When K₃PaS₈ in I4̄2m, No. 121 is calculated with HSE06, the calculated band gap is 2.65 eV.
When CoPt2S4 in Imma is calculated with HSE06, the calculated band gap is 0.00 eV.
When Zn₂Sn in Imm2, No. 44 is calculated with HSE06, the calculated band gap is 0.00 eV.
We ran HSE06 on Ce(PO4)Cl in C2/m and found that its calculated band gap is 2.23 eV.